We ran LAK on r²SCAN geometries on an In atom (bonded to 5 O; 3.89 Å from the defect) at interstitial H (charge -1; as H on metal; nearest metals Zn at 1.7 Å, In at 1.8 Å, Zn at 2.9 Å, Ga at 3.2 Å and In at 3.4 Å) in amorphous InGaZnO4 (cooled at 270 K/ps) (remark: such values missed their lab check, which had only other elements; a learned potential made the glass; usually not the lowest form at this charge; includes a lasting rearrangement of the glass) and found that its quadrupole coupling constant C_Q of ¹¹⁵In is 221 MHz.